First-principles data

## Sn2SeSC2N2F2 in Pmn21, No. 31
r2SCAN+rVV10 results
energy of mixing from SnSCNF and SnSeCNF in the Pnma structure: 0.081 meV/atom